| crystal | case | theory | remark | binding energy (positive if bound) relative to 2 separate atoms of interstitial F 4.8 Å into the amorphous Al₂O₃, Fermi level at the VBM of amorphous In₃GaZn₂O₈ [eV] | binding energy (positive if bound) relative to 2 separate atoms of interstitial F 4.8 Å into the amorphous Al₂O₃, Fermi level at mid-gap of amorphous In₃GaZn₂O₈ [eV] | binding energy of 2 F atoms relative to separate interstitials 4.8 Å into amorphous Al₂O₃ (positive if bound), Fermi level at the amorphous In₃GaZn₂O₈ conduction-band edge [eV] |
|---|---|---|---|---|---|---|
| V_O–2F complex near the interface of a-Al₂O₃ on a-In₃GaZn₂O₈ | 0.4 Å into the amorphous Al2O3 from interface 1 | HSE06 hybrid DFT | one site in one model; a lower structure may be missing; not checked against measurements | 1.08 | 1.08 | 1.08 |